With rev-vdW-DF2, we obtain for monoclinic PdGeTe3 (C2/m, monoclinic) a reflectance R at λ = 589 nm of 48.33 %, a 589 nm refractive index of 3.150, a k at 589 nm of 2.676, a 193 nm refractive index of 1.338 and a k at 193 nm of 1.990.
Calculations on trigonal Sn2WMoS8 (P3m1, trigonal) with r²SCAN yield a reflectance R at λ = 589 nm of 37.06 %, a 589 nm refractive index of 3.956, a k at 589 nm of 0.762, a 193 nm refractive index of 2.352 and a k at 193 nm of 2.437.
With GW (G₀W₀@r2SCAN), we obtain for rhombohedral Mn3MoO6 (R-3, rhombohedral) (remark: doubtful: the result may have an error that comes from the set-up or the analysis) a reflectance R at λ = 589 nm of 23.38 %, a 589 nm refractive index of 1.656 and a k at 589 nm of 1.262.
With r²SCAN, we obtain for tetragonal Cu2PbAs2 (I-42d, tetragonal) a reflectance R at λ = 589 nm of 48.89 %, a 589 nm refractive index of 2.426, a k at 589 nm of 2.692, a 193 nm refractive index of 1.224 and a k at 193 nm of 2.090.
Calculations on rhombohedral LaCuO3 (R-3c, rhombohedral) (+2% [11-20] uniaxial strain, lateral dimensions fixed) with r²SCAN yield a reflectance R at λ = 589 nm of 42.69 %, a 589 nm refractive index of 1.289, a k at 589 nm of 1.938, a 193 nm refractive index of 1.905 and a k at 193 nm of 0.906.
Calculations on rhombohedral Ag2WBr6 (R-3, rhombohedral) (+1.5% equibiaxial strain in (0001)) with LDA yield a reflectance R at λ = 589 nm of 10.81 %, a 589 nm refractive index of 1.850, a k at 589 nm of 0.418, a 193 nm refractive index of 2.285 and a k at 193 nm of 1.526.
Calculations on tetragonal Au4Ge (P4/nbm, tetragonal) with rMS-RPBEl yield a reflectance R at λ = 589 nm of 70.84 %, a 589 nm refractive index of 2.432, a k at 589 nm of 4.646, a 193 nm refractive index of 1.350 and a k at 193 nm of 1.828.
Calculations on tetragonal V5Ru4Pt (P4/mmm, tetragonal) with r²SCAN yield a reflectance R at λ = 589 nm of 56.83 %, a 589 nm refractive index of 3.661, a k at 589 nm of 3.492, a 193 nm refractive index of 0.923 and a k at 193 nm of 2.710.
With r²SCAN, we obtain for tetragonal Mn3AuN (P-4m2, tetragonal) (+1.5% equibiaxial strain in (110)) a reflectance R at λ = 589 nm of 47.16 %, a 589 nm refractive index of 2.547, a k at 589 nm of 2.589, a 193 nm refractive index of 1.670 and a k at 193 nm of 1.871.
Calculations on CePtSi (I41md) with r²SCAN yield a reflectance R at λ = 589 nm of 55.06 %, a 589 nm refractive index of 2.445, a k at 589 nm of 3.145, a 193 nm refractive index of 1.541 and a k at 193 nm of 1.931.
With WC, we obtain for tetragonal MgSnTe2 (P4/nmm, tetragonal) a reflectance R at λ = 589 nm of 60.26 %, a k at 589 nm of 3.906, a 193 nm refractive index of 1.230 and a k at 193 nm of 2.363.
With GGA-PBEsol, we obtain for orthorhombic W4IrPtNi2Al8 (Fmm2, orthorhombic) a reflectance R at λ = 589 nm of 57.05 %, a 589 nm refractive index of 3.318, a 193 nm refractive index of 1.983 and a k at 193 nm of 2.277.